HSE06-D3(BJ)//r2SCAN+rVV10 predicts that the reaction Si-H* + Ge(OEt)4 → Si-Ge(OEt)3* + EtOH (ligand exchange on a hydrogen-ended surface) on H-terminated Si(100)-(2×1) with one H per dimer atom (simulation box cross-sectional area: 1.18 nm2) (remark: its k-points omit Γ, so the gap may be too wide) has a computed E_LUMO − E_HOMO of the thin slab before the step (surface states counted) of 2.12 eV, a top of the slab's occupied states referenced to vacuum before the step of -5.50 eV, an energy of the slab's lowest unoccupied state relative to the vacuum level before reaction of -3.38 eV, a computed thin-slab Eg including surface states after reaction and desorption of any gaseous byproduct of 2.13 eV, a post-reaction HOMO level of the slab relative to E_vac (any gaseous by-product removed) of -5.39 eV and a slab LUMO energy relative to vacuum after the reaction step (any gaseous product removed) of -3.27 eV.
r2SCAN+rVV10 gives the etch step (*Ge)(*GeH)GeCl2 + HCl(g) → (*GeH)GeCl3 + *GeH (HCl breaking the Ge-Ge back bond; once the site has reacted with 1 HCl) on H-terminated Ge(110) (one H per surface Ge atom) (simulation box with 1.36 nm² in-plane area) (remark: its k-points omit Γ, so the gap may be too wide) a computed thin-slab energy gap before the reaction step, taking surface states into account of 1.72 eV and a computed bandgap of the thin slab with surface states in the adsorbed-product configuration of 1.85 eV.
HSE06-D3(BJ)//r2SCAN+rVV10 gives the reaction O-H* + O-Zr(NMe2)3* → (O)2Zr(NMe2)2* + HNMe2 (later ligand exchange; following O-H* + Zr(NMe2)4 → O-Zr(NMe2)3* + HNMe2; the grafted Zr is bonded to one O and one OH of the surface) on α-cristobalite SiO2(101) with 4.9 single silanols per nm² (1.63 nm² cell) (remark: the starting surface has a lower form) a computed E_LUMO − E_HOMO of the thin slab before the step (surface states counted) of 4.57 eV, a top of the slab's occupied states referenced to vacuum before the step of -5.61 eV, an energy of the slab's lowest unoccupied state relative to the vacuum level before reaction of -1.03 eV, a computed band gap Eg of the thin slab with surface states at the transition-state geometry of 4.65 eV, a computed thin-slab Eg including surface states after reaction and desorption of any gaseous byproduct of 4.80 eV and a post-reaction HOMO level of the slab relative to E_vac (any gaseous by-product removed) of -6.12 eV.